First-principles data

r²SCAN on HSE06 geometries predicts that the V(C)–Al(Si) complex in 3C-silicon carbide [F-43m, #216] (3C polytype, charge 0, spin 1/2, about Cs symmetry, nucleus: C with 4 Si at 1.88 to 1.90 Å, 1.9 Å from the atom with the most spin) has a N↑ − N↓ in the atom's Voronoi cell of 0.019 electrons. HSE06 predicts that Bi on Si's site next to C on Si's site in diamond cubic Si [Fd-3m] (charge 0, spin 1/2, about C3v symmetry, nucleus: Si with 4 Si at 2.35 to 2.36 Å, 3.45 Å from the atom with the most spin, mean of 3 alike) has a N↑ − N↓ in the atom's Voronoi cell of 0.013 electrons, a Ns↑ − Ns↓ in the atom's PAW sphere of 0.001 electrons, a site-projected net spin of p character (PAW sphere) of 0.002 electrons and an integrated d spin density inside the atomic PAW sphere of 0.001 electrons. PBEsol on HSE06 geometries predicts that the V(O)–Ga(Zr) complex in baddeleyite (zirconia) (charge -2, spin 1/2, on the O site with 3 Zr at a mean 2.09 Å, about C1 symmetry, nucleus: Zr with 6 O at 2.11 to 2.26 Å, with the most spin) has a N↑ − N↓ in the atom's Voronoi cell of 0.329 electrons. DD-PBE0 on HSE06 geometries predicts that a La(Hf) center in baddeleyite-type hafnium oxide (charge +2, spin 3/2, about C1 symmetry, nucleus: Hf with 7 O at 2.05 to 2.18 Å, 7.86 Å from the atom with the most spin) (remark: a lower, rearranged state exists) has a N↑ − N↓ in the atom's Voronoi cell of -0.022 electrons. PBEsol on HSE06 geometries gives the V(O)–Mg(Hf) complex in ordered Hf0.5Zr0.5O2 [Pc, #7] (polar orthorhombic phase, Hf and Zr in alternate (001) planes, charge -1, spin 1/2, on the O site with 2 Hf and 1 Zr at a mean 2.11 Å, about C1 symmetry, nucleus: Hf with 6 O at 2.01 to 2.23 Å, 3.58 Å from the atom with the most spin) a N↑ − N↓ in the atom's Voronoi cell of 0.173 electrons. DD-PBE0 on HSE06 geometries gives a Tc(Si) center in β-silicon nitride (charge 0, spin 1/2, about Cs symmetry, nucleus: Si with 4 N at 1.71 to 1.75 Å, 3.01 Å from the atom with the most spin, mean of 2 alike) a N↑ − N↓ in the atom's Voronoi cell of 0.004 electrons. DD-PBE0 on HSE06 geometries predicts that the H(i)–Si(Hf) complex in zircon-type hafnium silicate (charge +2, spin 1/2, about C1 symmetry, nucleus: Hf with 8 O at 2.05 to 2.56 Å, 2.15 Å from the atom with the most spin) has a N↑ − N↓ in the atom's Voronoi cell of -0.011 electrons.